Computed values

Calculations on a H dopant on an O site in rock-salt magnesia with DD-RSH-CAM yield a closest hydrogen–magnesium distance, charge state +1 of 2.21 Å, an off-center displacement of H (charge state +1) of 0.00 Å, a closest hydrogen–magnesium distance, charge state -1 of 1.74 Å and an off-center displacement of H (charge state -1) of 1.47 Å.